DFT results

1. LiGaC4N4 (P-43m): DFT (r2SCAN) hole mass (harmonic mean over directions) 3.227 m_e
2. Cd4AtI7 (Cm): DFT (r2SCAN) (remark: doubtful) hole mass (harmonic mean over directions) 0.796 m_e